## orthorhombic Al1 Au1 Ca1 Mg1 in Cmc2₁, #36
DFT (PBEsol) results
density of states within about 0.2 eV of the Fermi level: 0.436 states/eV per atom
shear modulus (Hill average): 29.10 GPa
Young's modulus (Hill average): 75.03 GPa
Poisson's ratio (Hill average): 0.289
longitudinal speed of sound in a polycrystal: 4.187 km/s
transverse speed of sound in a polycrystal: 2.280 km/s

## BaAu2Ni in R-3m
DFT-LDA results
density of states within about 0.2 eV of the Fermi level: 0.670 states/eV per atom
mean Fermi velocity: 4.084 10⁵ m/s

## tetragonal Ca1 Ge1 Pt1 Si2 in I4mm, #107
HSE06 hybrid DFT results
density of states within about 0.2 eV of the Fermi level: 0.235 states/eV per atom

## Hf2ZrSe4Te2 in P3m1
DFT-LDA results
density of states within about 0.2 eV of the Fermi level: 0.209 states/eV per atom

## orthorhombic Ag1 Pt5 in Cmmm, #65, fixed Pt₅Cu cell
r2SCAN+SOC results
density of states within about 0.2 eV of the Fermi level: 0.993 states/eV per atom

## orthorhombic Ge2 Pt5 Ru1 Si1 in Amm2, #38
DFT (PBEsol) results
density of states within about 0.2 eV of the Fermi level: 0.448 states/eV per atom
shear modulus (Hill average): 50.78 GPa
Young's modulus (Hill average): 141.2 GPa
Poisson's ratio (Hill average): 0.391
longitudinal speed of sound in a polycrystal: 4.272 km/s
transverse speed of sound in a polycrystal: 1.811 km/s

## tetragonal Al4 Cu1 Pt2 Rh1 in P4mm, #99
optB86b-vdW results
density of states within about 0.2 eV of the Fermi level: 0.360 states/eV per atom

## tetragonal Al2 O1 Y4 in I4/mmm, #139, fixed Y₄In₂O cell
r2SCAN meta-GGA results
remark: doubtful: the average over energy may be far from the value at the Fermi level itself, and can even change the other way
density of states within about 0.2 eV of the Fermi level: 0.395 states/eV per atom

## cubic Nb1 Rh1 Sb1 in F4̄3m, #216
optPBE-vdW results
density of states within about 0.2 eV of the Fermi level: 1.514 states/eV per atom
mean Fermi velocity: 1.928 10⁵ m/s

## BaAl2PtSi in I4mm, on the lattice of BaMg2PtSi
HSE06 hybrid DFT results
density of states within about 0.2 eV of the Fermi level: 0.388 states/eV per atom

## Hf2Ta3N4 in P-3m1
vdW-DF-cx results
density of states within about 0.2 eV of the Fermi level: 0.333 states/eV per atom

## tetragonal Al1 Bi2 Ga2 P1 in I4̄m2, #119
BLYP results
density of states within about 0.2 eV of the Fermi level: 0.050 states/eV per atom

## tetragonal Cu5 Sn2 in P4/mmm, #123, fixed Pt₅Sn₂ cell
WC results
density of states within about 0.2 eV of the Fermi level: 0.345 states/eV per atom

## cubic ordered Zr₀.₅Ti₀.₅Zn₂ in F4̄3m, #216, biaxial ε∥ = +1.5%, (001) plane
DFT (PBEsol) results
density of states within about 0.2 eV of the Fermi level: 0.717 states/eV per atom
spin polarisation near the Fermi level: -27.05 %
largest spin moment on one atom: 1.115 μB
energy relative to the unstrained cell: 4.626 meV/atom
mean in-plane stress, positive in tension: 3.158 GPa

## cubic Nb1 Pt3 in Pm3̄m, #221, biaxial ε∥ = -0.5%, (001) plane
DFT-LDA results
density of states within about 0.2 eV of the Fermi level: 1.363 states/eV per atom
mean Fermi velocity: 2.362 10⁵ m/s

## cubic Al3 Y1 in Pm3̄m, #221, fixed Mg₃Y cell
TM results
density of states within about 0.2 eV of the Fermi level: 0.553 states/eV per atom

## tetragonal Cu2 Rh1 Ti1 in P4/nmm, #129
DFT-LDA results
density of states within about 0.2 eV of the Fermi level: 0.663 states/eV per atom

## hexagonal B4 V1 Y1 in P6/mmm, #191
SCAN results
density of states within about 0.2 eV of the Fermi level: 0.202 states/eV per atom

## orthorhombic Pd1 Pt1 Zr2 in Cmmm, #65, fixed Ti₂PtPd cell
optB88-vdW results
density of states within about 0.2 eV of the Fermi level: 0.750 states/eV per atom
mean Fermi velocity: 5.805 10⁵ m/s

## trigonal C1 N4 Ta1 V4 in P3m1, #156
r2SCAN meta-GGA results
density of states within about 0.2 eV of the Fermi level: 0.398 states/eV per atom

## orthorhombic Ir1 Mn1 Ni1 V1 in Pmmm, #47, uniaxially strained by -2% along [100]
DFT (PBEsol) results
remark: doubtful
density of states within about 0.2 eV of the Fermi level: 0.741 states/eV per atom
mean Fermi velocity: 3.482 10⁵ m/s
spin polarisation near the Fermi level: -0.41 %
largest spin moment on one atom: 1.828 μB
energy relative to the unstrained cell: 3.351 meV/atom
uniaxial stress, positive in tension: -4.537 GPa

## triclinic Au1 Br6 Zr1 in P1̄, #2
rVV10 results
density of states within about 0.2 eV of the Fermi level: 0.580 states/eV per atom
shear modulus (Hill average): 10.72 GPa
Young's modulus (Hill average): 28.08 GPa
Poisson's ratio (Hill average): 0.309

## 3R-NbS₂ in R3m, #160, biaxial ε∥ = +1%, (0001) plane
LDA+SOC results
density of states within about 0.2 eV of the Fermi level: 0.980 states/eV per atom
mean Fermi velocity: 2.204 10⁵ m/s

## tetragonal Au1 Ba1 In3 in I4mm, #107
r2SCAN meta-GGA results
density of states within about 0.2 eV of the Fermi level: 0.377 states/eV per atom

## CsCl-type YIn
r2SCAN meta-GGA results
density of states within about 0.2 eV of the Fermi level: 0.476 states/eV per atom
mean Fermi velocity: 4.754 10⁵ m/s
Drude plasma energy (mean over directions): 3.753 eV
resistivity times mean free path, ρλ (mean over directions): 22.48 10⁻¹⁶ Ω m²

## tetragonal Al2 Cr1 Zn1 in I4̄m2, #119, fixed WZnAl₂ cell
WC results
density of states within about 0.2 eV of the Fermi level: 0.317 states/eV per atom
mean Fermi velocity: 1.569 10⁵ m/s
largest spin moment on one atom: 0.000 μB
spin polarisation near the Fermi level: -12.45 %

## cubic Ag1 Al1 Ge1 in F4̄3m, #216
AM05 results
density of states within about 0.2 eV of the Fermi level: 0.232 states/eV per atom
mean Fermi velocity: 8.324 10⁵ m/s

## Cd3GeN in Pm-3m, on the lattice of Mg3GeN
HSE06 hybrid DFT results
density of states within about 0.2 eV of the Fermi level: 0.299 states/eV per atom

## trigonal Al2 B1 in P3̄m1, #164
r2SCAN+SOC results
density of states within about 0.2 eV of the Fermi level: 0.242 states/eV per atom

## monoclinic Ge3 Mo1 Si1 Ti1 in C2, #5
r2SCAN meta-GGA results
density of states within about 0.2 eV of the Fermi level: 0.398 states/eV per atom
Drude plasma energy (mean over directions): 3.000 eV
resistivity times mean free path, ρλ (mean over directions): 22.52 10⁻¹⁶ Ω m²

## orthorhombic Si2 Ta1 Ti1 in Pmc2₁, #26
TPSS results
density of states within about 0.2 eV of the Fermi level: 0.518 states/eV per atom

## rhombohedral Ge3 N2 in R3̄m, #166
DFT-LDA results
density of states within about 0.2 eV of the Fermi level: 0.293 states/eV per atom